{"formula": "tetragonal ordered CoIn0.2Ga0.8", "sg": "P4/mmm", "xc": "DFT (r2SCAN)", "average Bader volume of Co [Å^3]": 12.3, "average Bader volume of In [Å^3]": 15.8, "average Bader volume of Ga [Å^3]": 11.6}
{"formula": "monoclinic LaGeS3", "sg": "P21/c", "xc": "DFT (r2SCAN)", "bulk modulus B [GPa]": 48}